DFT results

formula & symmetry & system & method & remark & result \\
\hline
InAl7N8 & Cm & Au on In's site, an ordered alloy & DD-RSH-CAM & - & lowest stable net charge -2 e \\
Ga$_2$O$_3$ (amorphous) & - & Ga atom (bonded to 4 O at 1.84 to 1.87 Å) (the higher in coupling of 2 such), quenched structure 5, no defects & r²SCAN & such values missed their lab check; a learned potential made the glass & ⁷¹Ga quadrupolar coupling constant C_Q 15.1 MHz; quadrupolar asymmetry parameter η$_Q$ 0.41 \\
amorphous Ga-Zn oxide (Ga:Zn = 1:2) & - & Zn atom (bonded to 4 O; 2.34 Å from the defect) at interstitial H (charge -1; as a hydroxyl; nearest metals Zn at 2.3 Å, Zn at 2.4 Å, Zn at 2.4 Å, Zn at 2.7 Å and Ga at 2.9 Å) & r²SCAN & not checked against measurements; a learned potential made the glass; it may ionize in a larger cell; metals trap two of the electrons, and in HSE06 such forms are almost never as stable as charge +1; includes a lasting rearrangement of the glass; without the cell's charged background, about 0.2 eV higher per unit of positive charge; with the core hole its sign may differ & initial-state ΔBE(Zn 1s) vs. the Zn mean in the defect-free film 0.14 eV; initial-state ΔBE(Zn 1s) vs. the same atom without the defect 0.33 eV \\
bare tetragonal SrTiO3(001), TiO2-ended & - & etch step PF3(g) → F (on 1 Ti) + PF2 (on 1 O and 1 Ti) (PF3 breaking its P-F bond), 1.21 nm² cell & transition-state theory on HSE06-D3(BJ)//r2SCAN+rVV10 & not checked against measurements & base-10 logarithm of the forward rate per unoccupied site in s⁻¹, from the gas at 1 Torr, 600 °C 4.2 \\
a-InZnO (In:Zn = 1:2) & - & Zn atom (neighbours O at 1.87, 1.95 and 2.14 Å; H at 1.57 Å; nearest metal Zn at 2.82 Å; 1.57 Å from the defect) at interstitial H (charge -1; as H on metal; nearest metals Zn at 1.6 Å, In at 1.9 Å, Zn at 2.1 Å, Zn at 2.6 Å and Zn at 3.2 Å) & r²SCAN & not checked against measurements; a learned potential made the glass; usually not the lowest form at this charge; without the cell's charged background, about 0.2 eV higher per unit of positive charge; with the core hole its sign may differ & initial-state ΔBE(Zn 1s) vs. the Zn mean in the defect-free film 0.34 eV; initial-state ΔBE(Zn 1s) vs. the same atom without the defect 0.15 eV \\
orthorhombic YF$_3$ & - & P$_\text{i}$ & r²SCAN & the spin is unsure; a lower state may be missing & number of unpaired spins in charge state +5 0.0; number of unpaired spins in charge state +3 0.0; number of unpaired spins in charge state +1 0.0; number of unpaired spins in charge state 0 1; number of unpaired spins in charge state -1 0.0; number of unpaired spins in charge state -3 0.0 \\
Al_Si defect near the polar-face SiO$_2$/4H-SiC interface & - & site bound to 4 C in 4H-SiC, 1.4 Å from interface 2, where its (000$\bar{1}$) carbon face meets SiO$_2$ & TASK & one site in one model; includes a wider rearrangement of the stack; the same calculation in HSE06 missed its lab check & effective electron correlation energy, U_eff, of the defect in charge state 0 2.06 eV \\
tetragonal ZrSiO$_4$ & I4$_1$/amd & V$_\text{O}$-La$_\text{Zr}$, charge state +2, total spin 1/2, approximate point group C1 & DD-PBE0 on HSE06 geometries & the defect's images may have set the spin's place & total net spin on lanthanum atoms 0.00 electrons; total net spin on oxygen atoms 1.03 electrons; total net spin on silicon atoms -0.01 electrons; total net spin on zirconium atoms -0.02 electrons \\
CH$_3$NHCCH* → CH$_3$NCCH* + H* step on the (101) face of Al/Cu-terminated θ-CuAl$_2$ & - & - & rev-vdW-DF2 & this method missed its lab check; the surface itself rearranges & intrinsic activation energy of the surface step, from the adsorbed reactant 1.33 eV; apparent activation barrier, referenced to the gas-phase reactant -1.32 eV \\
first intermediate along the water-hydrolysis pathway of the Si-Ge bond of SiH$_2$(GeH$_3$)-GeH$_3$ (SiGe cluster) in aqueous solution & - & 6 further explicit waters, in pure water, associative path; at this point: adduct & ωB97M-V/SMD//B3LYP-D4 & - & Wiberg bond order between the central Si and the leaving Ge 0.70; net atomic charge of the silicon centre from intrinsic atomic orbitals 0.59 e; partial charge on the leaving germanium from intrinsic atomic orbital analysis -0.02 e; Si-O Wiberg bond order (new bond) 0.39 \\
alpha-quartz GeO$_2$ & P3$_1$21 & Y$_\text{Ge}$-F$_\text{O}$, charge +1, spin 1/2, about C1 symmetry, nucleus: Y with 5 O at 2.00 to 2.76 Å and 1 F at 2.19 Å, part of the defect, 2.63 Å from the atom with the most spin & HSE & the isotropic part lacks core polarization & ⁸⁹Y hyperfine A-tensor eigenvalue of smallest magnitude 2.83 MHz; yttrium-89 principal hyperfine coupling of intermediate magnitude 2.90 MHz; largest-magnitude principal component of A(⁸⁹Y) 2.98 MHz \\
HfO$_2$ in the antipolar Pbca structure, dual-substituted on the cation sublattice with 6.25% Y and 3.12% W & - & cell and ions relaxed to zero stress, single Hf$_{29}$Y$_2$WO$_{64}$ SQS cell & LDA & not checked against measurements & total energy relative to the ferroelectric orthorhombic phase (Pca21) -18.9 meV per formula unit \\